[r2SCAN+rVV10] ferroelectric orthorhombic (Pca2_1) ZrO2 with 4.69% uncompensated oxygen vacancies (per O site), stress-free, Zr32O61 cell, uniform polarization reversal with oxygen crossing the cation planes, through Pbcm: mean travel of the anions relative to the cations = 0.691 Å, effective charge of an anion over its travel = -2.02 e
[HSE06 on r2SCAN+rVV10 geometries] polar Pca2₁ orthorhombic ZrO2, (011) film at -3% biaxial strain (remark: not checked against measurements): calculated band gap = 5.6 eV
[DLPNO-CCSD(T)/CBS//B3LYP-D4 plus ωB97M-V/SMD solvation with no outer waters] the aqueous equilibrium [Sn(H2O)5]²⁺ + C3H4N2 ⇌ [Sn(C3H4N2)(H2O)3]²⁺ + 2 H2O, ligand, in any protonation state: pyrazole (remark: the same calculation in ωB97M-V/SMD missed its lab check; the method's mean absolute error on like measurements is 9.5 log units): log10 of the binding constant at 25 °C = 3.2
[r2SCAN+rVV10//rev-vdW-DF2] AlH2Cl adsorbed on the Ir(111) surface (remark: the same calculation in rev-vdW-DF2 missed its lab check; a bond is so stretched that an adsorbate may be little more than its pieces): adsorption energy (negative if bound) = -4.77 eV, formation energy (against Al(s), HCl(g) and H2(g)) = -4.87 eV
[r2SCAN+rVV10] a free-standing (-111) film of 10 cation layers cut from monoclinic (P21/c) Hf0.5Zr0.5O2, Hf and Zr in alternate planes, bare (remark: not checked against measurements): surface energy (mean of both faces) = 1.4 J/m², energy relative to the bulk monoclinic (P21/c) phase = 195.8 meV per cation, magnitude of the difference between its faces' vacuum levels = 0.05 eV
[ωB97M-V//ωB97X-D3(BJ)] gas-phase ion-pair formation e⁻ + MgH(NMe2) → Mg(NMe2)⁺ + H⁻ + e⁻ (remark: not checked against measurements; a ground state's spin is unsure): thermochemical threshold energy at 0 K = 9.16 eV
[LAK on r2SCAN geometries] amorphous Ga-Zn oxide (Ga:Zn = 5:1), Ga atom (neighbours O at 1.90, 1.91, 1.93, 1.95 and 1.96 Å; nearest metal Ga at 2.89 Å; 4.76 Å from the defect) at an O vacancy holding one H (charge 0; as H on metal; the missing O was bonded to 2 Ga and 1 Zn; nearest metals Ga at 1.9 Å, Ga at 2.0 Å, Zn at 2.3 Å, Ga at 3.2 Å and Ga at 3.3 Å) (remark: not checked against measurements; a learned potential made the glass; it may ionize in a larger cell; the isotropic part lacks core polarization; this form is never the stable one in HSE06): isotropic ⁶⁹Ga hyperfine coupling = 47.3 MHz, principal ⁶⁹Ga hyperfine value (smallest in size) = 46.3 MHz, principal ⁶⁹Ga hyperfine value (middle in size) = 46.8 MHz, principal ⁶⁹Ga hyperfine value (largest in size) = 48.6 MHz
[r2SCAN-D4//ωB97X-D3(BJ)] gas-phase dissociative electron attachment e⁻ + SiCpF → SiF + Cp⁻ (remark: not checked against measurements): thermochemical threshold energy at 0 K = 1.51 eV
[r²SCAN] cubic AlNi in Pm-3m, No. 221, interstitial S atom (S_i), under 1 bar each of H2S and H2, if no compound forms (remark: not checked against measurements): log10 of the solubility in S atoms per host atom (100 °C) = -61.6, log10 of the solubility in S atoms per host atom (400 °C) = -34.9, log10 of the solubility in S atoms per host atom (800 °C) = -22.4
[PBE0-D3(BJ)/SMD//B3LYP-D4] the aqueous reaction HF + Ti(OH)3(OSi(OH)3) → Si(OH)4 + TiF(OH)3, undissociated molecules at 1 mol/L in pure water, no explicit solvent (remark: checked against only a few measurements; the continuum hydrates HF too weakly): Gibbs energy of reaction at 25 °C = -42.4 kJ/mol
[r2SCAN + Landauer transport] interstitial B at the Σ11 (113)[1-10] symmetric tilt grain boundary in fluorite CoSi2, 1.07 solute atoms per nm² (remark: this method missed its lab check on pure metals' clean boundaries; may not be converged): specific resistance added to the clean boundary's = 0.4 fΩ m², specific resistance = 2.39 fΩ m², mean electron reflection probability = 65.7 %, Landauer conductance per area = 0.2750 ×10¹⁵ S/m²
[harmonic transition-state theory on RPBE//rev-vdW-DF2] the reaction MoOI2* → MoOI* + I* on Si-terminated Mo3Si(110): log10 of the forward rate constant in s⁻¹ (200 °C) = 10.5, log10 of the forward rate constant in s⁻¹ (300 °C) = 10.8, log10 of the forward rate constant in s⁻¹ (400 °C) = 11.1, log10 of the backward rate constant in s⁻¹ (300 °C, per site at unit coverages) = 11.4